We ran r2SCAN+U on GaVO4 (Cmcm) and found that its cell volume per atom is 11.5 Å^3/atom.

We ran HSE06 on Ta2O5 (P4/nmm) and found that its calculated band gap is 4.55 eV. Experiment gives Ta2O5 (phase not stated) a band gap of 3.9 eV.